DFT results

## Si-N hydrolysis in Si(OSiH₃)(NH₂)₂-NHSiH₃ (SiON cluster model, aqueous, H₃PO₄-assisted), 3 further explicit waters, etchant at 1 mol/L, associative path
LC-ωPBE-D3(BJ)/SMD//B3LYP-D4 results
remark: this method missed its lab check; the change with temperature is unreliable; probably overstates the barrier, as another protonated group would leave first; ωB97M-V's Si-N barriers are far below those from measured etch rates
log10 of the Eyring rate per bond in s⁻¹ (80 °C, 1 mol/L of etchant): -1.8
log10 of the Eyring rate per bond in s⁻¹ (160 °C, 1 mol/L of etchant): 1.1

## Si dangling bond (backed by two Si and one O) with B in place of the Si near the interface of HfO2 on Si(001), 0.6 Å into the Si from interface 2, the lower (001) face of Si against HfO2
DFT-HSE06 results
remark: one site in one model; shallow levels aren't counted
stable charge across the gap of Si: 0.00 e

## Li/B co-substituted wurtzite ZnO with cation-site fractions of 16.7% Li and 16.7% B, stress-free, one quasi-random Zn32Li8B8O48 cell, single domain
DFT-HSE06 results
remark: the same calculation in r2SCAN+rVV10 missed its lab check
piezoelectric constant d33: 11.9 pm/V
piezoelectric constant d31: -5.2 pm/V
piezoelectric constant d15: -7.4 pm/V
piezoelectric constant d33,f of a clamped film (along c): 7.16 pm/V

## In-Ga-Zn oxide (amorphous, 4:2:3 metal atomic ratio), O atom (bonded to 2 In, 1 Ga and 1 Zn; 2.71 Å from the defect) at interstitial H (charge -1; as H on metal; nearest metals In at 2.0 Å, In at 2.0 Å, In at 2.3 Å, Zn at 3.0 Å and Zn at 3.0 Å)
LAK on r2SCAN geometries results
remark: such values missed their lab check; a learned potential made the glass; usually not the lowest form at this charge; includes a lasting rearrangement of the glass
quadrupole coupling C_Q of ¹⁷O: 3.52 MHz

## a parallel bilayer of GaSe-type AlS on H-MoTe2 in AbA BccB stacking, sites lettered from the bottom, anions in capitals, strained to a common lattice
rev-vdW-DF2 in Quantum ESPRESSO on VASP's geometries results
remark: not checked against measurements
electrostatic potential step (vacuum above minus below): 47.8 mV

## perovskite SrTiO3 with 2 interstitial H and 1 Sr vacancy in 8 formula units, lowest arrangement found, stress-free, space group Pm, pseudocubic axes a ≤ b ≤ c
DFT-PBEsol results
remark: not checked against measurements
lattice constant a: 3.875 Å
lattice constant b: 3.902 Å
lattice constant c: 3.913 Å
volume per formula unit: 59.16 Å³
mean bond angle at the anions that join octahedra: 165.5 degrees
largest deviation of a cell angle from 90°: 0.1 degrees

## gaseous SiMe2F2, name: difluorodimethylsilane
binary-encounter-Bethe (BEB) theory on Hartree-Fock orbitals with an ωB97M-V threshold results
remark: not checked against measurements
electron-impact ionization rate coefficient (Maxwellian electrons, kT = 2 eV): 6.9e-17 m³/s
electron-impact ionization rate coefficient (Maxwellian electrons, kT = 3 eV): 8.2e-16 m³/s
electron-impact ionization rate coefficient (Maxwellian electrons, kT = 5 eV): 7.4e-15 m³/s
electron-impact ionization rate coefficient (Maxwellian electrons, kT = 10 eV): 5e-14 m³/s

## non-crystalline In-Zn oxide of metal composition In:Zn = 1:1, Zn atom (bonded to 4 O; 3.97 Å from the defect) at an O vacancy (charge +2; the missing O was bonded to 4 In; nearest metals In at 2.1 Å, In at 2.3 Å, In at 2.3 Å, In at 2.6 Å and Zn at 3.0 Å)
DFT-r2SCAN results
remark: such values missed their lab check; a learned potential made the glass
quadrupole coupling C_Q of ⁶⁷Zn: -7.9 MHz
field-gradient asymmetry η: 0.57

## AlMe2(OiPr) adsorbed on Si0.5Ge0.5(100), with OH on each dimer's Si and H on its Ge, on alternate sides of the row, coverage 0.82 per nm², intact
ωB97M-V//r2SCAN+rVV10 results
remark: not checked against measurements; one random arrangement of the alloy; counts from the monomer, though the vapour can be largely dimers; at best metastable, as a reacted form is lower in r2SCAN+rVV10
adsorption energy (negative if bound): -1.56 eV

## isolated system of one neutral technetium atom and one neutral cesium atom, lowest electronic state found, head-on collision, by centre-of-mass energy
scalar-relativistic CCSD(T) results
remark: not checked against measurements
distance of closest approach (at 1000 eV): 0.717 Å
distance of closest approach (at 3000 eV): 0.516 Å

## the gas-phase reaction Si(NH2)2(NMe2)2 → Si(NH2)2(NMe2) + NMe2
PBE0-D3(BJ) results
remark: not checked against measurements
bond dissociation enthalpy at 298 K: 390.1 kJ/mol
reaction entropy at 298 K and 1 bar: 216 J/(mol K)

## low-density a-InGaZnO₄ (ρ = 5.24 g/cm³), O atom (neighbours Ga at 1.89 Å (which has 4 O), In at 2.12 Å (3 O), In at 2.15 Å (5 O); 3.39 Å from the defect) at an O vacancy (charge 0; the missing O was bonded to 2 In and 2 Zn; nearest metals In at 1.5 Å, Zn at 2.3 Å, In at 2.3 Å, Zn at 3.3 Å and Ga at 3.4 Å), 1 eV broadening, energy scale calibrated to ZnO's measured peak
r2SCAN with half a core hole results
remark: such values missed their lab check; a learned potential made the glass
onset of the O K-edge absorption (where the cross-section reaches 0.25 Mb): 530.92 eV
centroid of the O K-edge absorption (over 528 to 548 eV): 538.26 eV
peak energy of the O K-edge absorption (1st of 3 peaks): 533.2 eV
peak energy of the O K-edge absorption (2nd of 3 peaks): 536.8 eV
peak energy of the O K-edge absorption (3rd of 3 peaks): 542.0 eV